First-principles data

At the r2SCAN+rVV10 level, rhombohedral nickel gallium telluride NiGaTe (R-3m) shows a computed electronic band gap of 0.0 eV.
According to r2SCAN, orthorhombic strontium cobalt phosphide Sr5CoP4 (Cmmm) has a V/N of 31 Å^3/atom.
According to r2SCAN, orthorhombic zinc hafnium oxide Zn2HfO4 (Pbca) has a computed direct band gap of 3.02 eV.
According to r2SCAN, Sc2Co2NiCuIn2 (P-4m2) has a formation energy from the elements of -0.3 eV per atom.
At the r2SCAN+rVV10 level, tetragonal Ni-Pd compound Ni4Pd (I4/m) shows a crystal density of 9.97 g cm⁻³, a signed distance to the hull of all other phases (positive above) of 41 meV per atom, a cohesive energy of the solid of 4.78 eV per atom and a density of states at the Fermi level of 1.17 per eV per atom.
At the r2SCAN level, rhombohedral yttrium cobalt silicide YCoSi2 (R-3m) shows a shear modulus G of 68 GPa and a Young's modulus of 175 GPa.
At the HSE06, with r2SCAN's spin-orbit correction level, rhombohedral lithium selenoindate (R-3m) shows a computed absorber band gap in the cell of 1.58 eV. In experiments on LiInSe2 (orthorhombic, Pna21), the band gap is 2.86 eV (direct).
According to r2SCAN, rhombohedral sodium manganese telluride NaMnTe2 (R-3m) has a computed electronic band gap of 0.0 eV.
At the r2SCAN level, FePd2 (Cmmm) shows a crystal density of 10.50 g cm⁻³, a signed distance to the hull of all other phases (positive above) of 18 meV per atom, a cohesive energy of the solid of 4.43 eV per atom and a density of states at the Fermi level of 0.57 per eV per atom.
At the r2SCAN level, hexagonal tungsten nickel phosphide WNiP (P-62m) shows a formation energy from the elements of -0.4 eV per atom.
At the r2SCAN+U level, Y2NiSiO6 (P21) shows a maximum magnetic moment on an individual atom of 1.66 Bohr magnetons, a spontaneous magnetization of 0.00 T and an energy by which FM order is favored over the best competing order of -9 meV per magnetic atom.
At the r2SCAN level, orthorhombic lanthanum magnesium telluride La2Mg2Te5 (Cmc21) shows a crystal density of 5.70 g cm⁻³, a signed distance to the hull of all other phases (positive above) of 58 meV per atom and a cohesive energy of the solid of 3.98 eV per atom.
According to r2SCAN+rVV10, orthorhombic platinum selenide Pt2Se (Cmcm) has a formation energy from the elements of -0.1 eV per atom.
According to r2SCAN+U, trigonal strontium nickel oxide Sr4NiO5 (P-3m1) has a crystal density of 4.64 g cm⁻³ and a signed distance to the hull of all other phases (positive above) of 170 meV per atom.
According to r2SCAN, monoclinic cobalt zirconium tantalum nitride Co2Zr2TaN5 (P21/m) has a crystal density of 8.37 g cm⁻³, a signed distance to the hull of all other phases (positive above) of 80 meV per atom, a cohesive energy of the solid of 6.38 eV per atom and a density of states at the Fermi level of 0.22 per eV per atom.
At the r2SCAN level, the (20-1) facet of monoclinic GeSe2S (Cc) shows a surface energy σ of 0.4 J/m².